Formula & Space group & Case & Theory & E$_{f}$(q = 0, E$_{F}$ = E$_{VBM}$) [eV] & E$_{f}$(q = -1, E$_{F}$ = E$_{VBM}$) [eV] \\
\hline
ordered CdGe$_{0.5}$Si$_{0.5}$As$_{2}$ & I$\bar{4}$ & $\mathrm{C_{As}}$, at the chemical potential limit most favorable to the defect & r2SCAN+rVV10 with HSE06 band edges & 2.95 & 2.97 \\